First-principles data

gas-phase reaction HfCl2(NH2)2 → HfCl(NH2)2 + Cl by PBE0-D3(BJ) => R(Hf-Cl_LG) in the reactant, LG = leaving group 2.344 Å, overall Wiberg-Mayer bond order between the leaving ligand and the rest of the complex 0.97, relaxed stretching force constant of the bond being broken 227 N/m, QTAIM charge of the leaving ligand in the reactant -0.67 e, electronic bond dissociation energy without fragment relaxation 544 kJ/mol
the gas-phase reaction HfCl3(acac) → HfCl2(acac) + Cl, acac: acetylacetonato by PBE0-D3(BJ) => R(Hf-Cl_LG) in the reactant, LG = leaving group 2.358 Å, overall Wiberg-Mayer bond order between the leaving ligand and the rest of the complex 0.95, relaxed stretching force constant of the bond being broken 214 N/m, QTAIM charge of the leaving ligand in the reactant -0.66 e, electronic bond dissociation energy without fragment relaxation 556 kJ/mol